Simulation summary

*N2H4 → *NH2NH + *H on CH2CHCH2*-precovered Rh(111), 2.0 CH2CHCH2* nm⁻² (1.01 nm² surface supercell) was studied in r2SCAN+rVV10//rev-vdW-DF2 (remark: the same calculation in rev-vdW-DF2 missed its lab check on clean surfaces' barriers; any barrier to entering the layer is left out; the slab's lower magnetic state isn't used), where its energy of the transition state relative to the gas-phase reactant equals -0.66 eV. Within RPBE//rev-vdW-DF2, the surface reaction Al(acac)Cl2(ads) → AlCl2(ads) + acac(ads) on NiAl(110) with Al/Ni termination (acac: acetylacetonate) is found to have an energy of the transition state relative to the gas-phase reactant of 1.32 eV. the reaction Ru(cymene)(tmm)* → Ru(CH2C(CH)CH2)(cymene)* + H* on Ru(0001) precovered with 5.0 H per nm² (1.59 nm² cell, cymene: p-cymene, tmm: trimethylenemethane) was studied in r2SCAN+rVV10//rev-vdW-DF2 (remark: the same calculation in rev-vdW-DF2 missed its lab check on clean surfaces' barriers; the search may have missed a lower arrangement of the layer; any barrier to entering the layer is left out), where its energy of the transition state relative to the gas-phase reactant equals -1.32 eV. the breakup of surface-bound SiBr3I into surface-bound SiBr3 and I fragments on (021)-oriented, Si-terminated C49 TiSi2 (crystal axes chosen so that a < c < b) was studied in RPBE//rev-vdW-DF2, where its energy of the transition state relative to the gas-phase reactant equals 0.43 eV. the reaction Cu(hfac)2* → Cu(hfac)* + hfac* on Al-terminated θ-CuAl2(001) precovered with 2.7 C2H5 per nm² (1.83 nm² cell, hfac: hexafluoroacetylacetonate) was studied in rev-vdW-DF2 (remark: this method missed its lab check on clean surfaces' barriers; the surface itself rearranges; DFT didn't follow the whole path), where its energy of the transition state relative to the gas-phase reactant equals -5.40 eV. Within optB88-vdW//rev-vdW-DF2, O2(a) → 2 O(a) over Ir(111) predosed with O to 9.7 atoms/nm² (1.03 nm² surface supercell) (remark: the same calculation in rev-vdW-DF2 missed its lab check on clean surfaces' barriers; the barrier may be too high, as the path starts above the reactants' lowest state; the layer rearranges into a higher form than its reference, and a lower one may exist; the search may have missed a lower arrangement of the layer; any barrier to entering the layer is left out) is found to have an energy of the transition state relative to the gas-phase reactant of -0.12 eV. the reaction Mo(N(CH3)2)4* → Mo(CH3NCH2)(N(CH3)2)3* + H* on Mo(110) precovered with 11.4 O per nm² (1.75 nm² cell) was studied in r2SCAN+rVV10//rev-vdW-DF2 (remark: the same calculation in rev-vdW-DF2 missed its lab check on clean surfaces' barriers; the layer has a lower arrangement that the search missed; any barrier to entering the layer is left out), where its energy of the transition state relative to the gas-phase reactant equals -1.79 eV. the reaction tmeda* → CH3N(CH3)CH2CHN(CH3)CH3* + H* on Co(0001) (tmeda: tetramethylethylenediamine) was studied in RPBE//rev-vdW-DF2, where its energy of the transition state relative to the gas-phase reactant equals 1.17 eV. Within r2SCAN+rVV10//rev-vdW-DF2, the reaction MoO2Cl2* → MoO2Cl* + Cl* on Si-terminated tetragonal MoSi2(112) precovered with 7.3 H per nm² (1.24 nm² cell) (remark: the same calculation in rev-vdW-DF2 missed its lab check on clean surfaces' barriers; the surface itself rearranges; the layer rearranges into a higher form than its reference, and a lower one may exist) is found to have an energy of the transition state relative to the gas-phase reactant of -3.24 eV and an energy of the transition state less that on the clean surface, both relative to the gas of 0.03 eV. Within RPBE//rev-vdW-DF2, CH3CH2CH2CH3* → CH3CH2CH2CH2* + H* on Ru/Si-terminated RuSi(110) with the CsCl structure is found to have an energy of the transition state relative to the gas-phase reactant of 1.61 eV. Within RPBE//rev-vdW-DF2, loss of one H atom from adsorbed SiH3I to the surface, forming SiH2I* and H*, on Si-terminated NbSi2(10-12) (remark: it probably has a faster way to split; the saddle is mainly another motion than the bond's breaking) is found to have an energy of the transition state relative to the gas-phase reactant of 0.39 eV. Within optB88-vdW//rev-vdW-DF2, the reaction AlCl2I* → AlClI* + Cl* on Al/Rh-terminated RhAl(110) (remark: the same calculation in rev-vdW-DF2 missed its lab check; the saddle has no imaginary mode on a rigid slab; the top lies below the separated reactants or products) is found to have an energy of the transition state relative to the gas-phase reactant of -2.33 eV.